Calculations on the Ag_Rh defect in L12 Rh3Ti (1 of 24 replaced) with MACE-MPA-0 (machine-learned potential) yield a substitution energy of 1.05 eV.
Calculations on the Ge_Ni defect (site 2 of 2) in ScSbNi2O6 (R3) (1 of 8 replaced) with OFR2 (remark: doubtful: it includes the strain energy of another functional's geometry) yield a substitution energy of 1.20 eV.
Calculations on the Rh_Mg defect in orthorhombic MgSiN2 (Pna21) (1 of 8 replaced) with DFT (LDA) (remark: doubtful: it includes the strain energy of another functional's geometry) yield a substitution energy of 5.21 eV.
Calculations on the Be_Cu defect (site 1 of 5) in WCu2O4 (P-1) (1 of 8 replaced) with DFT-r2SCAN yield a substitution energy of -2.22 eV.